First-principles data

W(CO)$_{6}$ adsorbed on amorphous HfO$_{2}$ with 6.7 F per nm², molecularly adsorbed at 0.84 per nm² by r2SCAN+rVV10 (remark: one small patch, and a learned potential made the glass; the surface is metastable, as it has a lower form) -> shortest bond from adsorbate O to surface Hf 2.38 Å, largest change in d(W–C) from the free to the adsorbed molecule -0.051 Å, largest change in d(C–O) from the free to the adsorbed molecule 0.019 Å